Q: What does HSE06 give for a (001)-oriented surface of Ag3Au4 in Immm, No. 71 (thickness t = 10.0 Å)?
A: The density of states within about 0.2 eV of the Fermi level is 0.257 states/eV per atom.

Q: What does r2SCAN+SOC give for a (100)-oriented surface of Pb2Lu in I4/mmm, No. 139 (thickness t = 7.7 Å)?
A: The density of states within about 0.2 eV of the Fermi level is 0.907 states/eV per atom.

Q: What does HSE06 give for NiCo2Fe3 in P4mm, No. 99?
A: The density of states within about 0.2 eV of the Fermi level is 0.476 states/eV per atom, the spin polarisation near the Fermi level is -58.55 % and the largest spin moment on one atom is 3.057 μB.

Q: What does optB88-vdW give for a (001)-oriented surface of In6Pt4Ba in I-42m, No. 121 (thickness t = 5.0 Å)?
A: The density of states within about 0.2 eV of the Fermi level is 0.659 states/eV per atom.

Task: estimate the HSEsol result for the (10-10) surface of Y2MnGa3 in P63/mmc (9.5 Å film).
Answer: density of states within about 0.2 eV of the Fermi level 0.293 states/eV per atom, spin polarisation near the Fermi level 28.67 % and largest spin moment on one atom 4.180 μB

Task: estimate the r2SCAN result for the (110) surface of Hf4Zr3Ti in Pmn21 (10.6 Å film).
Answer: density of states within about 0.2 eV of the Fermi level 1.279 states/eV per atom

Task: estimate the vdW-DF3-opt2 result for a (10-10)-oriented surface of Al3RhSc3Si2 in P-62m, No. 189 (thickness t = 5.7 Å).
Answer: density of states within about 0.2 eV of the Fermi level 0.541 states/eV per atom

Task: estimate the PBEsol result for a (10-10)-oriented surface of InPt2Gd in P6_3/mmc, No. 194 (thickness t = 11.8 Å).
Answer: density of states within about 0.2 eV of the Fermi level 0.599 states/eV per atom, spin polarisation near the Fermi level -17.86 % and largest spin moment on one atom 6.997 μB